Computed values

According to DD-RSH-CAM, the point defect Ru_i in tetragonal ordered AlSb0.5As0.5 (P-4m2, #115) (an ordered alloy) (remark: a lower state may be missing; this method missed its lab check on levels) has a zero phonon line (electron capture at charge +1) of 0.76 eV, a relaxation energy (electron capture at charge +1) of 0.17 eV, a mean phonon energy (electron capture at charge +1) of 26 meV, a lower bound on the Huang Rhys factor (electron capture at charge +1) of 6.6, a classical barrier to nonradiative capture (electron capture at charge +1) of 0.50 eV and an emission peak if radiative (electron capture at charge +1) of 0.59 eV.
At the DD-RSH-CAM level, the point defect Rh_Li in ferroelectric LiNbO3 shows a zero phonon line (electron capture at charge +3) of 4.09 eV, a relaxation energy (electron capture at charge +3) of 0.96 eV, a mean phonon energy (electron capture at charge +3) of 79 meV, a lower bound on the Huang Rhys factor (electron capture at charge +3) of 12.1, a classical barrier to nonradiative capture (electron capture at charge +3) of 2.56 eV and an emission peak if radiative (electron capture at charge +3) of 3.14 eV.
At the HSE06 level, Ag on Dy's site in Dy2O3 (Ia-3) (on the 8a site with 6 O neighbours at a mean 2.28 Å) shows a zero phonon line (electron capture at charge -1) of 2.96 eV, a relaxation energy (electron capture at charge -1) of 1.28 eV, a mean phonon energy (electron capture at charge -1) of 54 meV, a lower bound on the Huang Rhys factor (electron capture at charge -1) of 23.4, a classical barrier to nonradiative capture (electron capture at charge -1) of 0.56 eV and an emission peak if radiative (electron capture at charge -1) of 1.69 eV.
At the r²SCAN with HSE06 band edges level, interstitial Mn in HfO2 (Pca21) (remark: a lower state may be missing) shows a zero phonon line (electron capture at charge +3) of 3.52 eV, a relaxation energy (electron capture at charge +3) of 1.01 eV, a mean phonon energy (electron capture at charge +3) of 61 meV, a lower bound on the Huang Rhys factor (electron capture at charge +3) of 16.6, a classical barrier to nonradiative capture (electron capture at charge +3) of 1.56 eV and an emission width at 300 K (electron capture at charge +3) of 0.64 eV.